Simulation summary

MnNi (No. 166) / PET-OMat-S (machine-learned potential) / formation energy 0.0 eV/atom
strontium orthogermanate (No. 139) / HSE / formation energy -2.5 eV/atom
PbSn₃Si₂ (No. 44) / r2SCAN+rVV10 / formation energy 0.2 eV/atom
NbSrP₂O₈ (No. 12) / SevenNet-0 (machine-learned potential) / formation energy -2.6 eV/atom